DFT results

DFT-PBEsol gives SrPtGe$_3$(100) surface (space group No. 107) (slab thickness = 4.5 Å) an E$_{vac}$ − E$_F$ of 4.09 eV. DFT-PBEsol gives ScNiGa$_2$(001) surface (space group No. 63) (slab thickness = 9.6 Å) an E$_{vac}$ − E$_F$ of 4.27 eV. HSEsol predicts that TaRuAu(110) surface (space group No. 107) (slab thickness = 4.7 Å) (remark: doubtful) has an E$_{vac}$ − E$_F$ of 4.91 eV. DFT-r2SCAN predicts that the (100) surface of Cu8Al3 (space group C2/m) (11.9 Å film) has an E$_{vac}$ − E$_F$ of 4.42 eV. SCAN+rVV10 gives Ti$_2$Ge(101) surface (space group No. 140) (slab thickness = 15.6 Å) an E$_{vac}$ − E$_F$ of 3.73 eV. DFT-HSE06 predicts that the (110) surface of V5Al4 (space group I4/mmm) (18.4 Å film) has an E$_{vac}$ − E$_F$ of 4.67 eV. DFT-r2SCAN predicts that the (11-20) surface of MnIr3 (space group P-6m2) (6.7 Å film) (remark: doubtful) has an E$_{vac}$ − E$_F$ of 4.56 eV. vdW-DF3-opt2 gives MgScIrNi(110) surface (space group No. 216) (slab thickness = 11.0 Å) an E$_{vac}$ − E$_F$ of 4.16 eV. DFT-r2SCAN predicts that a (110)-oriented film of NbNi$_2$Sn (ca. 11 Å thick, outermost tin exchanged for lead) has an E$_{vac}$ − E$_F$ of 4.37 eV. BLYP predicts that LaIr$_2$PdAl$_4$(10$\bar{1}$0) surface (space group No. 166) (slab thickness = 4.9 Å) has an E$_{vac}$ − E$_F$ of 3.11 eV. TM predicts that a (110)-oriented film of IrPtGe$_4$ (≈8-Å-thick layer) has an E$_{vac}$ − E$_F$ of 4.80 eV. DFT-PBEsol gives Pt$_8$Sb(100) surface (space group No. 139) (slab thickness = 8.4 Å) an E$_{vac}$ − E$_F$ of 5.31 eV. DFT-PBEsol predicts that a (0001)-oriented film of Pd$_3$Cu (ca. 9 Å thick, outermost copper exchanged for gold) has an E$_{vac}$ − E$_F$ of 5.41 eV. DFT-HSE06 predicts that IrAg$_2$CuAl$_4$(11$\bar{2}$0) surface (space group No. 156) (slab thickness = 4.2 Å) has an E$_{vac}$ − E$_F$ of 4.48 eV. HISS predicts that V$_3$Au$_2$(110) surface (space group No. 139) (slab thickness = 6.5 Å) has an E$_{vac}$ − E$_F$ of 4.64 eV. DFT-PBEsol gives Ti$_2$IrSi$_2$(100) surface (space group No. 127) (slab thickness = 6.1 Å) an E$_{vac}$ − E$_F$ of 4.33 eV. DFT-PBEsol predicts that MgRh$_3$In$_2$(10$\bar{1}$0) surface (space group No. 164) (slab thickness = 7.7 Å) has an E$_{vac}$ − E$_F$ of 4.44 eV. vdW-DF3-opt2 predicts that La$_3$RhPt$_2$In$_3$(10$\bar{1}$0) surface (space group No. 189) (slab thickness = 19.9 Å) has an E$_{vac}$ − E$_F$ of 3.33 eV. DFT-HSE06 gives Rh$_3$Al$_4$(0001) surface (space group No. 166) (slab thickness = 6.7 Å) an E$_{vac}$ − E$_F$ of 4.25 eV. DFT-HSE06 predicts that HfV$_2$Ga$_4$(101) surface (space group No. 139) (slab thickness = 8.0 Å) has an E$_{vac}$ − E$_F$ of 4.60 eV. DFT-r2SCAN predicts that the (001) surface of Nb3Ru (space group Cmcm) (4.5 Å film) has an E$_{vac}$ − E$_F$ of 4.30 eV. DFT-PBEsol predicts that Y$_4$Sc$_3$(100) surface (space group No. 139) (slab thickness = 8.5 Å) has an E$_{vac}$ − E$_F$ of 3.12 eV. mBEEF gives a (010)-oriented film of Sr$_2$Ag$_2$Ge (~12 Å thick, indexed on the ordered crystal's axes) an E$_{vac}$ − E$_F$ of 3.09 eV. DFT-PBEsol predicts that a (100)-oriented film of WRh$_2$Cu (film thickness ca. 8 Å, Miller indices {110} in the underlying tetragonal lattice, Ag substitution at the outermost Cu positions) has an E$_{vac}$ − E$_F$ of 4.96 eV.